A vacancy on P's site in zinc-blende AlP (space group F-43m) (charge +1, no free-carrier scattering, 1e20 defects/cm³) was studied in PBEsol (partly with r²SCAN force constants) + T-matrix and Boltzmann transport (remark: the same calculation in r2SCAN missed its lab check on dopants that give free carriers; the defect's scattering is probably a little low; a lower structure may have been missed; this charge state may not be the stable one; rough, as an atom is too loosely held to be harmonic), where its κ<sub>ph</sub> at T = 200 K equals 38.4 W/m-K, its κ<sub>ph</sub> at T = 400 K equals 23.4 W/m-K and its κ<sub>ph</sub> at T = 600 K equals 17.2 W/m-K.